hybrid DFT (HSE06) predicts that Ba3Ga2O6 (I4/mmm) has a calculated direct gap E$_{g}$^dir of 2.94 eV and a calculated band gap with SOC of 2.42 eV.